First-principles data

Compound	Case	Method	Remark	log₁₀ δD (surface mass transport, cm³/s, 100 °C, across [010], stoichiometric)	log₁₀ δD (surface mass transport, cm³/s, 300 °C, across [010], stoichiometric)	log₁₀ δD (surface mass transport, cm³/s, 400 °C, across [010], stoichiometric)
V_Si at the Si/W-terminated C11b WSi₂(103) surface	ideal cut	PBEsol + transition-state theory with r²SCAN vibrations	the same calculation in r2SCAN missed its lab check on pure metals' adatoms; this ideal face wouldn't be stable in equilibrium; may not be converged with the cell's size	-49.8	-35.5	-31.6